Simulation summary

CuPt-ordered In0.5Ga0.5As in R3m, (11-20)-oriented surface, 4.2 Å slab by DFT-PBE → computed band gap 1.72 eV; vs measured: bulk In0.5Ga0.5As (alloy, F-43m): band gap 0.75 eV
Sn2PtS3Se3 in Cm by HSEsol → computed band gap 1.05 eV
ordered Si0.75Ge0.25O2 in C2 by PBE+D3(BJ) → computed band gap 4.69 eV
InAlO3 in R32 by DFT-PBE → computed band gap 2.37 eV
ordered Si0.5Ge0.5 in I-4m2, (1 0 0)-oriented surface, hydrogen-terminated film, 7.9 Å thick by hybrid DFT (HSE06) → computed band gap 1.84 eV; vs measured: Si0.5Ge0.5 (alloy, amorphous): optical gap 1.45 eV (film, hydrogenated a-Si,Ge:H, about 50 at.% Ge, glow discharge, Tauc plot)
Pt3Hg in Pm-3m, (1 1 1)-oriented surface, 9.3 Å slab by DFT-PBEsol → computed band gap 0.00 eV
alpha-quartz SiO2 in P3_121, (0001)-oriented surface, 5.5 Å slab by PBE0@PBE → computed band gap 6.17 eV; vs measured: bulk SiO2 (quartz, P3121): band gap 9.0 eV (approximate)
wurtzite AlN, (10-10)-oriented surface, 10.8 Å slab by PBE+D3(BJ) → computed band gap 2.68 eV; vs measured: bulk AlN (wurtzite, P63mc): band gap 6.28 eV (300 K)
Ba2Sn in Pnma by DFT (r2SCAN) → computed band gap 0.19 eV
tetragonal GeO2, (1 0 1)-oriented surface, 9.7 Å slab by DFT-PBEsol → computed band gap 1.76 eV; vs measured: bulk GeO2 (rutile, P42/mnm): band gap 4.68 eV
Li5NCl2 in R-3m, (11-20)-oriented surface, 3.6 Å slab by DFT-PBEsol → computed band gap 1.12 eV
H2Zn4AsPO10 in P1 by HSE06@PBE → computed band gap 4.83 eV
TiSiGe in C2/m, (100) surface, 6.9 Å film by DFT (LDA) → computed band gap 0.00 eV
SiGeN2O in P2_1 by PBE0@PBE → computed band gap 5.89 eV
ordered CdSe0.5Te0.5 in P3m1, (11-20)-oriented surface, 8.9 Å slab by DFT-PBE → computed band gap 1.56 eV
VCrAs2 in Pmc2_1 by DFT-PBEsol → computed band gap 0.00 eV